* the aqueous cleavage of the Si-O bond of Si(OH)F2-OSiH3 (a cluster model of SiO2) by HF2⁻, 4 further explicit waters, etchant at 1 mol/L, associative path: r²SCAN-D4/SMD//B3LYP-D4 (remark: this method missed its lab check) Gibbs free energy barrier at 25 °C (largest rise from the reactants or any preceding minimum, including off-path minima) 32.9 kJ mol⁻¹, log10(k_Eyring/s⁻¹) per bond at 25 °C with 1 mol/L etchant 7.0
* Ge-O bond breaking by F⁻(aq) in GeO2 modeled as a Ge(OH)F2-OGe(OH)3 cluster, associative alternative to the lowest reaction path identified, at 1 M etchant with 3 more explicit waters: ωB97M-V/SMD//B3LYP-D4 (remark: this method missed its lab check) effective activation Gibbs energy at 25 °C (maximum rise above the lowest preceding minimum, reactants included) 36.8 kJ mol⁻¹
* scission of the Si-N bond of Si(NH2)2F-NHSiH3 (a Si3N4 model cluster) by HF2⁻ in aqueous solution, 6 extra explicit H2O, [etchant] = 1 M, associative pathway: ωB97M-V/C-PCM//B3LYP-D4 (remark: this method missed its lab check; probably overstates the barrier, as another protonated group would leave first; ωB97M-V's Si-N barriers are far below those from measured etch rates) effective activation Gibbs energy at 25 °C (maximum rise above the lowest preceding minimum, reactants included) 56.4 kJ mol⁻¹, log10(k_Eyring/s⁻¹) per bond at 25 °C with 1 mol/L etchant 2.9
* aqueous Ge(GeH3)2(OH)–H + F⁻ reaction (Ge–H scission, cluster model of germanium), associative alternative to the lowest reaction path identified, at 1 M etchant with 3 more explicit waters: r²SCAN-D4/SMD//B3LYP-D4 (remark: this method missed its lab check; rough, as a constrained structure stands in for a saddle; ωB97M-V's barriers for Ge and SiGe are far above those from measured etch rates) effective activation Gibbs energy at 25 °C (maximum rise above the lowest preceding minimum, reactants included) 127.0 kJ mol⁻¹
* aqueous cleavage of the Si-O bond of Si(OH)-O at a corner of the prism Si6O9, on the edge between its two triangles, whose other corners bear H (a cluster model of SiO2) by HF with H3O⁺, explicit solvation by 3 extra waters, 1 molar etchant in preassociated form, associative channel: LC-ωPBE-D3(BJ)/SMD//B3LYP-D4 (remark: this method missed its lab check) effective activation Gibbs energy at 25 °C (maximum rise above the lowest preceding minimum, reactants included) 70.9 kJ mol⁻¹, decadic logarithm of the Eyring–Polanyi rate per bond in s⁻¹ at 25 °C with the pre-formed etchant complex at 1 mol dm⁻³ 0.4
* aqueous-phase hydrolysis of the Ga-P linkage by H3O⁺ in the Ga(OH)2(H2O)-PH2 cluster representing GaP, extra explicit H2O: 3, etchant: 1 mol/L, reaction type: hydrolysis: PBE0-D3(BJ)/SMD//B3LYP-D4 (remark: this method missed its lab check; the metal has fewer neighbors than in many solids, so may react far more easily than its film; the metal may hold too few waters; ωB97M-V's barriers on metals are below measured ones) effective activation Gibbs energy at 25 °C (maximum rise above the lowest preceding minimum, reactants included) 54.7 kJ mol⁻¹, log10(k_Eyring/s⁻¹) per bond at 25 °C with 1 mol/L etchant 3.2
* W-O bond breaking by OH⁻(aq) in WO3 modeled as a WO2(OH)-OWO2OH cluster, extra explicit H2O: 3, etchant: 1 mol/L, reaction type: hydrolysis: DLPNO-CCSD(T)/CBS//B3LYP-D4 plus ωB97M-V/SMD solvation (remark: this method missed its lab check; the metal has fewer neighbors than in many solids, so may react far more easily than its film; the metal may hold too few waters; ωB97M-V's barriers on metals are below measured ones; forms with a further bridge, which can be much lower, were left out) effective activation Gibbs energy at 25 °C (maximum rise above the lowest preceding minimum, reactants included) 60.1 kJ mol⁻¹, log10(k_Eyring/s⁻¹) per bond at 25 °C with 1 mol/L etchant 2.3
* the aqueous cleavage of the Si-Si bond of SiH(OH)-Si on an edge of a ten-atom cage cut from silicon and capped with H, as on a (100) face (a cluster model of silicon) by HF, 3 further explicit waters, etchant at 1 mol/L, associative path: ωB97M-V/SMD//B3LYP-D4 (remark: this method missed its lab check) effective activation Gibbs energy at 25 °C (maximum rise above the lowest preceding minimum, reactants included) 66.6 kJ mol⁻¹, log10(k_Eyring/s⁻¹) per bond at 25 °C with 1 mol/L etchant 1.1, log k_2 (Eyring, per bond, k_2 in M⁻¹ s⁻¹, 25 °C, infinite dilution) 1.1
* Si-Cl bond cleavage in SiH(SiH3)2-Cl (cluster model of halogen-etched Si) by aqueous OH⁻, direct reaction in 1 M etchant without forming an adduct, 3 extra explicit solvent waters: r²SCAN-D4/SMD//B3LYP-D4 (remark: this method missed its lab check; rough, as its top isn't a saddle) effective activation Gibbs energy at 25 °C (maximum rise above the lowest preceding minimum, reactants included) 36.1 kJ mol⁻¹, log10(k_Eyring/s⁻¹) per bond at 25 °C with 1 mol/L etchant 6.5
* rupture by the aqueous HF2⁻ anion of the silicon-silicon bond in the Si(OSiH3)3-SiH3 cluster used to model silicon covered by its native oxide, 3 extra explicit H2O, [etchant] = 1 M, associative pathway: PBE0-D3(BJ)/SMD//B3LYP-D4 (remark: this method missed its lab check; B3LYP-D4 and ωB97M-V disagree, so the saddle may be misplaced) effective activation Gibbs energy at 25 °C (maximum rise above the lowest preceding minimum, reactants included) 82.8 kJ mol⁻¹, log10(k_Eyring/s⁻¹) per bond at 25 °C with 1 mol/L etchant -1.7
* the aqueous cleavage of the Ga-As bond of Ga(OH)2(H2O)-AsH2 (a cluster model of GaAs) by water, 6 further explicit waters, in pure water, hydrolysis: r²SCAN-D4/SMD//B3LYP-D4 (remark: this method missed its lab check; the metal has fewer neighbors than in many solids, so may react far more easily than its film; the metal may hold too few waters; ωB97M-V's barriers on metals are below measured ones) effective activation Gibbs energy at 25 °C (maximum rise above the lowest preceding minimum, reactants included) 67.7 kJ mol⁻¹, log10(k_Eyring/s⁻¹) per bond at 25 °C in pure water 0.9
* the aqueous cleavage of the Si-C bond of Si(OH)3-CH2SiH3 (a cluster model of SiC or SiCO) by water, 4 further explicit waters, in pure water, associative path: ωB97M-V/SMD//B3LYP-D4 (remark: this method missed its lab check) effective activation Gibbs energy at 25 °C (maximum rise above the lowest preceding minimum, reactants included) 181.7 kJ mol⁻¹, log10(k_Eyring/s⁻¹) per bond at 25 °C in pure water -19.0